DFT (r2SCAN) run on Ti6Ga2C [Fm-3m, #225] finished: electronic density of states near the Fermi level (within about 0.2 eV) = 0.996 states/eV per atom, spin polarisation near the Fermi level = -34.84 %, maximum local spin moment = 0.320 Bohr magnetons
DFT (r2SCAN) run on Ti2Ni2Sn (100) surface [P4_2/mnm, #136], thickness t = 6.7 Å finished: mean NN distance = 2.466 Å, z_max − z_min of the slab's atomic positions = 5.428 Å, minimum interatomic distance = 2.369 Å
DFT (PBEsol) run on ZnO2 [Pa-3, #205], germanium dopant on a zinc site, substitution level 1/8 finished: substitution energy E_sub = 1.59 eV
r2SCAN+SOC run on CdZn2STe2 (11-20) surface [P3m1, #156], thickness t = 4.2 Å (remark: doubtful: it includes the strain energy of another functional's geometry) finished: specific surface energy = 0.28 J/m²
vdW-DF3-opt1 run on TaRuPd2 [P4/mmm, #123] finished: electronic density of states near the Fermi level (within about 0.4 eV) = 0.669 states/eV per atom
DFT (LDA) run on CaAs2 (010) surface [Pnma, #62], thickness t = 3.8 Å (remark: doubtful: it includes the strain energy of another functional's geometry) finished: specific surface energy = 0.70 J/m²
optB88-vdW run on PtTa2Te5Se [Cm, #8] finished: electronic density of states near the Fermi level (within about 0.4 eV) = 0.236 states/eV per atom
DFT (r2SCAN) run on Hf2SnSe6, sheet finished: conduction band minimum below the vacuum level = 5.65 eV
PET-MAD-S 1.6 (machine-learned potential) run on V3Mo3Si2 [R32, #155] finished: cell volume per atom = 13.6 Å³ per atom
hybrid DFT (HSE06) run on Sr5CaO6 (010) surface [C2/m, #12], thickness t = 5.4 Å finished: theoretical bandgap energy = 2.07 eV
hybrid DFT (HSE06) run on HPN2 [P2_12_12_1, #19] finished: theoretical bandgap energy = 6.30 eV
DFT (r2SCAN) run on Zr2FeIn (110) surface [P4/mmm, #123], thickness t = 11.1 Å finished: electronic density of states near the Fermi level (within about 0.2 eV) = 0.644 states/eV per atom, spin polarisation near the Fermi level = 12.31 %, maximum local spin moment = 2.244 Bohr magnetons
MS-B86bl run on Ca4BiTe2I [I4/mmm, #139], neutral lithium at an interstitial site, 32-atom supercell, elemental reference states (remark: doubtful: it includes the strain energy of another functional's geometry) finished: formation energy = 0.85 eV
DFT (PBEsol) run on ErTiGe, (001) film, thickness ≈ 8 Å, Gd substituted for the outermost Er finished: workfunction = 2.63 eV
RPA@r2SCAN run on ordered Ta0.25Nb0.75P [Cm, #8] finished: formation enthalpy = -0.76 eV/atom
DFT (r2SCAN) run on NbSiC2 [Pmn21], (100) surface, 9.5 Å film finished: specific surface energy = 1.92 J/m²
DFT (r2SCAN) run on Heusler HfPd2Sn [Fm-3m], (110) surface, 6.9 Å film finished: electronic density of states near the Fermi level (within about 0.2 eV) = 0.671 states/eV per atom
DFT (r2SCAN) run on Hf4NiGe4 [C2/m] finished: lattice parameter along the a axis = 9.867 Å, lattice constant b = 3.753 Å, lattice parameter c = 8.850 Å, mass density = 11.44 g/cc, mean NN distance = 2.563 Å, conventional-cell β = 109.7 degrees
DFT (r2SCAN) run on Cs2BiF6 (111) surface [Fm-3m, #225], thickness t = 16.1 Å finished: workfunction = 5.62 eV
optB86b-vdW run on HfGeSiN4 [I212121], Al substituting for Si, 1 in 4 (remark: doubtful: it includes the strain energy of another functional's geometry) finished: substitution energy E_sub = 1.42 eV
rev-vdW-DF2 run on In2Au2Sn (10-10) surface [P-3m1, #164], thickness t = 11.9 Å finished: workfunction = 4.38 eV
HISS+SOC run on AuTlS2 (100) surface [P4/mbm, #127], thickness t = 14.8 Å (remark: doubtful: it includes the strain energy of another functional's geometry) finished: specific surface energy = 0.13 J/m²
hybrid DFT (HSE06) run on Ca2RhN2 (001) surface [I4/mmm, #139], thickness t = 6.1 Å finished: theoretical bandgap energy = 0.00 eV
r2SCAN+rVV10 run on LiNbO3-type NiTiO3, arsenic dopant on an oxygen site, substitution level 1/24 (remark: not the ground state) finished: net spin magnetic moment per cell = 15 Bohr magnetons, maximum local spin moment = 1.663 Bohr magnetons